boron nitride (F4̄3m), copper-on-boron substitution, charge -2, no free-carrier scattering, 1e20 defects/cm³, 300 K, relaxation-time approximation by PBEsol (partly with r2SCAN force constants) + T-matrix and Boltzmann transport (remark: the same calculation in r2SCAN missed its lab check on dopants that give free carriers; the defect's scattering is probably a little low; from a small supercell, whose images affect the defect strongly) → vibrational frequency below which modes carry 50% of the phonon heat flux 10 THz, phonon MFP Λ at κ_cum/κL = 50% 110 nm
aluminum arsenide, 300 K, relaxation-time approximation by HSE06 (partly with r2SCAN force constants) + Boltzmann transport (3- and 4-phonon and isotope scattering) → vibrational frequency below which modes carry 10% of the phonon heat flux 0.97 THz, vibrational frequency below which modes carry 50% of the phonon heat flux 2.5 THz, vibrational frequency below which modes carry 90% of the phonon heat flux 3.8 THz